Computed values

crystal  symmetry  case  method  remark  result
amorphous In-Zn mixed oxide with a molar In-to-Zn ratio of 1:2  -  In atom (bonded to 5 O; 3.12 Å from the defect) at an O vacancy holding one H (charge -1; as H on metal; the missing O was bonded to 2 In and 2 Zn; nearest metals In at 1.9 Å, Zn at 2.1 Å, Zn at 2.1 Å, In at 2.2 Å and Zn at 3.5 Å)  DFT-r2SCAN  such values missed their lab check, which had only other elements; a learned potential made the glass; it may ionize in a larger cell; metals trap two of the electrons, and in HSE06 such forms are almost never as stable as charge +1  quadrupole coupling C_Q of ¹¹⁵In 136 MHz; field-gradient asymmetry η 0.19
the aqueous half-reaction [GeCl(OH)3] + 2 e⁻ ⇌ [GeOCl(OH)]²⁻ + H2O  -  -  ωB97M-V/C-PCM//B3LYP-D4 with no outer waters and a literature proton hydration energy  the same calculation in ωB97M-V/SMD missed its lab check  standard reduction potential vs SHE -1.01 V
Ta2N  P-31m  interstitial Br, most stable site, Br next to 6 Ta and 3 N, host Ta/N displaced off the lattice sites  DFT-r2SCAN  rough, from a coarse k-mesh  relaxation volume 20.9 Å³
amorphous In-Ga-Zn oxide (In:Ga:Zn = 3:2:1)  -  Ga atom (bonded to 4 O at 1.82 to 1.90 Å), defect-free, quenched sample 8  DFT-r2SCAN  such values missed their lab check; a learned potential made the glass  quadrupole coupling C_Q of ⁷¹Ga 21.3 MHz; field-gradient asymmetry η 0.12
H-decorated V_O near the interface between amorphous Al₂O₃ and the (2̄01) face of β-Ga₂O₃  -  3.3 Å into the β-Ga2O3 from interface 1  DFT-r2SCAN  one site in one model; not checked against measurements  binding energy (positive if bound) relative to a free H atom (charge +1 before and after) 3.61 eV; binding energy (positive if bound) relative to a free H atom (Fermi level at mid-gap of β-Ga2O3) 2.85 eV; binding energy (positive if bound) relative to a free H atom (Fermi level at the CBM of β-Ga2O3) 2.58 eV
gaseous Ru(C6H6)2  -  name: bis(benzene)ruthenium  G0W0@ωB97X-D3(BJ)//ωB97X-D3(BJ)  not checked against measurements  binding energy of occupied level 1 (counted from the highest, with levels of like energy grouped) 6.4 eV; binding energy of occupied level 2 (counted from the highest, with levels of like energy grouped) 7.2 eV; binding energy of occupied level 3 (counted from the highest, with levels of like energy grouped) 7.7 eV; binding energy of occupied level 4 (counted from the highest, with levels of like energy grouped) 9.1 eV; binding energy of occupied level 5 (counted from the highest, with levels of like energy grouped) 10.8 eV; binding energy of occupied level 6 (counted from the highest, with levels of like energy grouped) 11.0 eV
4H-silicon carbide  P6₃mc  La-on-C substitution, 4H polytype, hexagonal (h) C site, charge +2, 1 unpaired electron, La relaxed off the site  DFT-PBEsol  from a small supercell, whose images affect the defect strongly  distance from La to Si (the nearest Si among the neighbors of La and of its starting site) 2.58 Å; distance from La to C (the nearest C among the neighbors of La and of its starting site) 2.64 Å; distance from La to C (the 2nd nearest C among the neighbors of La and of its starting site) 2.65 Å; distance from La to Si (the 2nd nearest Si among the neighbors of La and of its starting site) 2.66 Å; distance from La to Si (the 3rd nearest Si among the neighbors of La and of its starting site) 2.67 Å; distance from La to C (the 3rd nearest C among the neighbors of La and of its starting site) 2.70 Å
monoclinic hafnium oxide  -  complex formed by an O monovacancy and a Sr-on-Hf substitution, charge +1, spin 1/2, on the O site with 3 Hf at a mean 2.08 Å, about C1 symmetry, nucleus: Hf with 7 O at 2.05 to 2.19 Å, 2.06 Å from the atom with the most spin  r2SCAN on HSE06 geometries  this charge is never the stable one; the isotropic part lacks core polarization  isotropic ¹⁷⁷Hf hyperfine coupling a -24.6 MHz; axial ¹⁷⁷Hf hyperfine coupling b (A∥ = a + 2b) 0.58 MHz
the reaction Ni(CH2CHCH2)(Cp)* → Ni(cyclo[CCHCHCHCH])(CH2CHCH2)* + H* on Ni/Si-terminated NiSi(111) precovered with 5.2 Cl per nm²  -  1.16 nm² cell  RPBE//rev-vdW-DF2  the layer rearranges into a higher form than its reference, and a lower one may exist; the search may have missed a lower arrangement of the layer; it binds differently on the clean surface  energy of the transition state less that on the clean surface, both relative to the gas 1.31 eV
elementary step CHCHCHCHC(ad) → CHCHCHC(ad) + CH(ad) on HfSi(210) terminated by Si atoms (axis order b < c < a)  -  -  harmonic transition-state theory on RPBE//rev-vdW-DF2  the barrier may be too low, as DFT didn't follow the whole path  log10 of the forward rate constant in s⁻¹ (200 °C) 1.1; log10 of the forward rate constant in s⁻¹ (300 °C) 3.2; log10 of the forward rate constant in s⁻¹ (400 °C) 4.7; log10 of the backward rate constant in s⁻¹ (300 °C, per site at unit coverages) 3.5
reaction Cu(P(CH3)3)Cp(g) + 1/2 Al(C2H5)3(g) → Cu(s) + 1/2 Al(C2H5)2Cp(g) + 1/2 CpH(g) + P(CH3)3(g) + 1/2 C2H4(g)  -  -  CCSD(T) with measured sublimation enthalpies  -  reaction enthalpy at 298 K 0.48 eV
Si₅₂N₅₆H₁₆ supercell representing Si-rich amorphous SiN:H with 13 at% H  -  reaction Si-N + HCl → Si-Cl + H-N of one molecule with one Si-N bond, at one 1.78 Å bond picked for a low transition state, with the attacked Si bonded to 3 N and 1 Si, and the leaving N to 3 Si at angles of 103° and 113° to the bond, before the molecule comes  r2SCAN+rVV10  the glass is a bond-switching model  Bader charge of the attacked Si 2.72 e; Bader charge of the leaving N -2.29 e
monoclinic gallium oxide  -  complex formed by an O monovacancy and a Hf-on-Ga substitution, on the Ga site with 6 O neighbours at a mean 2.00 Å and the O site with 4 Ga neighbours at a mean 2.01 Å, net spin 1 μB at charge +2 and 0 μB at charge +1, in a metastable form at charge +2 and +1  DD-r2SCAN  one charge is never the lowest (negative U); the pair isn't bound at some charges; from an extrapolated curve; such barriers missed their lab check, and real ones can be far lower  classical capture barrier from the configuration-coordinate curves (electron capture at charge +2) 0.34 eV
amorphous InGaZnO₄ surface with 6.9 OH groups per nm²  -  band of the symmetric Si-O stretch of O bonded to Ga and Si (mixed with the Ga-O stretch of O bonded to Ga and Si; one mode per cell) at the reacting site after the step O-H* + O-SiH2(NHtBu)* → (O)2SiH2* + tBuNH2 (earlier: SiH2(NHtBu)2 binds at O-H and loses NHtBu as tBuNH2), 1.2 nm² cell  r2SCAN+rVV10  not checked against measurements; one small patch, and a learned potential made the glass; the product may have lower forms  infrared intensity (per cell, field normal to the surface) 58 km/mol
bare (101̄0)-oriented AlN surface  -  ordered monolayer of the carboxylic acid C8H8O2 (R-COOH → RCOO* + H*, R = benzyl, H* on a surface anion), 3.24 molecules per nm², 1 per cell  BEEF-vdW on rev-vdW-DF2 geometries  this kind of calculation missed its lab check; such changes were mostly too negative  change in work function on coating (the step in the vacuum level, with no band bending) -1.25 eV
rutile tin dioxide  P4₂/mnm  Mg-on-Sn substitution, charge -1, 1 unpaired electron, no free-carrier scattering, 1e20 defects/cm³, 300 K, relaxation-time approximation  PBEsol (partly with r2SCAN force constants) + T-matrix and Boltzmann transport  the same calculation in r2SCAN missed its lab check on dopants that give free carriers; the defect's scattering is probably a little low; leaves out scattering by the defect's spin or reorientation; the change in the bonds probably reaches beyond the atoms calculated; sensitive to a small gap between the defect's levels  phonon frequency (below which 50% of the heat is carried) 2.5 THz; phonon mean free path (below which 50% of the heat is carried) 61 nm
single Ru atom adsorbed on the Au(111) surface at a biaxial tensile strain of 3%  -  -  DFT-PBEsol  not checked against measurements; the adatom is metastable, as it's lower once it enters or rearranges the surface  hopping diffusion barrier in the easiest direction 0.121 eV
interstitial hydrogen in amorphous indium tin oxide (In:Sn = 9:1)  -  mean over samples, Fermi level at the conduction band minimum, against ½H2  DFT-HSE06  a learned potential made the glass; the activation energy is too high, to judge by measurements on In-Ga-Zn oxides  lowest formation energy plus long-range migration barrier (charge +1) -0.37 eV
Al₇BN₈  Cm  Fe-on-Al substitution, an ordered alloy, on the 4b site with 4 N neighbours at a mean 1.90 Å  r2SCAN with HSE06 band edges  a further charge may be stable; this method missed its lab check  highest stable charge 3 e
ZrN (100) surface, bare before adsorption, with 7.2 × 10¹⁴ O atoms/cm² adsorbed  -  reaction H2O(g) → O(surface) + H2(g), 0.84 nm² cell  r2SCAN+rVV10  not checked against measurements; a rebuilt layer, which a real surface needn't reach; the slab may be too thin  mean reaction energy (from zero up to this coverage) -1.88 eV
the aqueous cleavage of the Ti-O bond of Ti(OH)3-OTi(OH)3 (a cluster model of TiO2) by HF2⁻  -  2 further explicit waters, etchant at 1 mol/L, a path on which the metal first binds the new group  PBE0-D3(BJ)/SMD//B3LYP-D4  this method missed its lab check; the change with temperature is unreliable; the metal has fewer neighbors than in many solids, so may react far more easily than its film; the metal may hold too few waters; ωB97M-V's barriers on metals are below measured ones; forms with a further bridge, which can be much lower, were left out  log10 of the Eyring rate per bond in s⁻¹ (80 °C, 1 mol/L of etchant) 6.0
surface step Ti(CH₃)Cl₃* + H* ⟶ TiCl₃* + CH₄* on Al₃Ti(110) terminated by Al  -  -  harmonic transition-state theory on RPBE//rev-vdW-DF2  the barrier may be far too high, as the path may not begin at the reactant's lowest pose  log10 of the forward rate constant in s⁻¹ (200 °C, per site at unit coverages) 5.7; log10 of the forward rate constant in s⁻¹ (300 °C, per site at unit coverages) 7.1; log10 of the forward rate constant in s⁻¹ (400 °C, per site at unit coverages) 8.1; log10 of the backward rate constant in s⁻¹ (300 °C, per site at unit coverages) -1.2
TiN(111) slab capped by a complete layer of NH in place of the next N plane  -  surface N atom (bonded to H and 3 Ti, and to Zn of the adsorbate; 0.1 Å above the adsorbate-free surface's top heavy atom; one of 2 alike) beside the adsorbed product of the step N-H* + ZnEt2 → N-ZnEt* + C2H6, coverage 1.08 per nm²  RPBE ΔSCF on r2SCAN+rVV10 geometries  its lab check passed, but had no case like this; an idealized termination; the product may have lower forms  core-level N 1s binding energy (from the Fermi level, calibrated to one measured line) 396.83 eV; core-level N 1s binding-energy shift (relative to the substrate's own line) -0.39 eV
amorphous Al₂O₃ on an amorphous InGa₃Zn₂O₈ substrate  -  O atom (bonded to 2 Ga at 1.85 Å and 1 Zn at 1.92 Å; 2.8 Å from the defect's centre; 1.4 Å into the amorphous InGa3Zn2O8 from the interface) at interstitial O (charge -2; 0.8 Å into the amorphous InGa3Zn2O8 from the interface) in a stack  r2SCAN ΔSCF on HSE06 geometries  atoms' shifts narrowly missed their lab check; one small model of the interface; includes a wider rearrangement of the stack; atoms move off their sites  core-level O 1s binding-energy shift (relative to the mean line inside the amorphous InGa3Zn2O8 without the defect) -0.96 eV
reaction Ni(Me-amd)2* → Ni(CH3NC(CH3)NCH2)(Me-amd)* + H* on Al/Ni-terminated NiAl(110) precovered with 12.2 Al per nm²  -  1.64 nm² cell, Me-amd: N,N'-dimethylacetamidinate  harmonic transition-state theory on RPBE//rev-vdW-DF2  the surface itself rearranges; an adsorbed state may be short-lived; may be too fast, as any rise to the separated fragments isn't counted  log10 of the forward rate constant in s⁻¹ (200 °C) -3.1; log10 of the forward rate constant in s⁻¹ (300 °C) -0.2; log10 of the forward rate constant in s⁻¹ (400 °C) 1.9
bare GaN(10-10)  -  surface N atom (bonded to 3 Ga, and to C of the adsorbate; level with the adsorbate-free surface's top heavy atom) beside intact adsorbed RuCp2, coverage 1.01 per nm²  r2SCAN ΔSCF on r2SCAN+rVV10 geometries  its lab check passed, but had no case like this; partly dissociated, with a bond stretched by over 18%  core-level N 1s binding energy (from the vacuum level of the adsorbate-free surface, calibrated to one measured line) 402.20 eV; core-level N 1s binding-energy shift (relative to the substrate's own line) 0.42 eV; initial-state part of the N 1s shift (relative to the substrate's own line) 0.07 eV; final-state (screening) part of the N 1s shift (relative to the substrate's own line) 0.35 eV
hydroxylated (001) surface of monoclinic ZrO₂ with 7.5 bridging OH groups per nm²  -  C atom (in C6H18N3Zr; bonded to 3 H and N; one of 6 alike) of the adsorbed product of the step O-H* + Zr(NMe2)4 → O-Zr(NMe2)3* + HNMe2, coverage 0.93 per nm²  PBEsol ΔSCF on r2SCAN+rVV10 geometries  not checked against measurements; the product may have lower forms  core-level C 1s binding-energy shift (relative to C bonded to 3 H and N in gaseous Zr(NMe2)4, a mean over 8 such atoms) -0.48 eV
c-silicon  -  complex formed by Cr in an interstitial position and substitutional In, charge 0, spin 5/2, about C3v symmetry, nucleus: Si with 4 Si at 2.35 to 2.36 Å, 4.52 Å from the atom with the most spin, mean of 3 alike  DD-PBE0 on HSE06 geometries  the isotropic part lacks core polarization  isotropic ²⁹Si hyperfine coupling a -3.76 MHz; axial ²⁹Si hyperfine coupling b (A∥ = a + 2b) -0.19 MHz
gaseous ZrCl2(OtBu)  -  name: (tert-butoxo)dichlorozirconium  binary-encounter-Bethe (BEB) theory on G0W0 levels//ωB97X-D3(BJ)  not checked against measurements  peak total electron-impact ionization cross section 24.6 Å²; electron energy at the peak of the ionization cross section 72 eV
YAG (Y3Al5O12)  Ia-3d  Li on Y's site, in the growth that favours it most, with chemical potentials relative to the elements of -2.97 eV for Li and -8.29 eV for Y  r2SCAN with HSE06 band edges  not checked against measurements  formation energy with Fermi level at valence band top (charge -2) 7.56 eV; formation energy with Fermi level in mid gap 1.30 eV
Mo3Si  Pm-3n  interstitial Ru  optB86b-vdW on r2SCAN geometries  not checked against measurements  solution energy (against bulk Ru) 5.73 eV
reactant complex of the gas-phase protolysis NbH3Cp2 + HCOOH → NbH3(HCOO)Cp + CpH  -  singlet  PBE0-D3(BJ)//ωB97X-D3(BJ)  not checked against measurements  enthalpy at 298 K relative to the separated reactants -39.1 kJ/mol